Simulation summary

Q: What does r2SCAN give for Li5(O2)6 [P2/m]?
A: The ΔEf is -0.83 eV/atom.

Task: estimate the r2SCAN result for Hf2TaC [P4/nmm].
Answer: ΔEf -0.52 eV/atom

Q: What does r2SCAN give for BaAgZnO3 [P21/c]?
A: The ΔEf is -1.53 eV/atom.

Task: estimate the PBEsol result for ordered Zr0.25Ti0.75Mn2 [P3m1].
Answer: ΔEf -0.24 eV/atom

Task: estimate the r2SCAN+rVV10 result for FeInSe3 [P3m1].
Answer: ΔEf -0.47 eV/atom

Task: estimate the r2SCAN result for LiMn4Ir2Pt5 [P4/mmm].
Answer: ΔEf -0.41 eV/atom

Q: What does r2SCAN+rVV10 give for CaAl2TaS6 [P-1]?
A: The ΔEf is -1.47 eV/atom.

Q: What does r2SCAN give for MnAuGe [Cmcm]?
A: The ΔEf is -0.02 eV/atom.

Task: estimate the HSE06 result for Ba5Ta4O15 [P-3m1].
Answer: ΔEf -3.12 eV/atom

Task: estimate the r2SCAN+U result for Ag3NiNbO5 [P-1].
Answer: ΔEf -1.40 eV/atom

Q: What does r2SCAN give for CsSbO2 [C2/c]?
A: The ΔEf is -1.64 eV/atom.

Q: What does r2SCAN+rVV10 give for TeSeO [R-3m]?
A: The ΔEf is -0.31 eV/atom.

Q: What does PBEsol give for Li2Ti3VN6 [C2/m]?
A: The ΔEf is -1.39 eV/atom.

Task: estimate the r2SCAN+rVV10 result for IrSbTe4 [P-1].
Answer: ΔEf -0.11 eV/atom

Q: What does r2SCAN give for Cu2TiO4 [P21/c]?
A: The ΔEf is -1.78 eV/atom.

Q: What does r2SCAN give for CsFeSiO4 [P63]?
A: The ΔEf is -2.38 eV/atom.

Task: estimate the r2SCAN+U result for AlTi2O4 [Fd-3m].
Answer: ΔEf -3.07 eV/atom

Task: estimate the r2SCAN result for Pd4Al3Ge [R3].
Answer: ΔEf -0.78 eV/atom

Q: What does r2SCAN give for Ca2PtGeP4 [P1]?
A: The ΔEf is -0.75 eV/atom.

Q: What does r2SCAN give for CaBi2SiO6 [P-1]?
A: The ΔEf is -2.27 eV/atom.

Task: estimate the r2SCAN+rVV10 result for K2ThSb2 [Ibam] (spin-unpolarized).
Answer: ΔEf -0.59 eV/atom

Task: estimate the r2SCAN+rVV10 result for Ca4HfSi4O14·5H2O [P1].
Answer: ΔEf -2.43 eV/atom

Task: estimate the r2SCAN+rVV10 result for Co2Al2S5 [Pm].
Answer: ΔEf -0.92 eV/atom

Task: estimate the r2SCAN+rVV10 result for NbRuS4 [R-3m].
Answer: ΔEf -0.74 eV/atom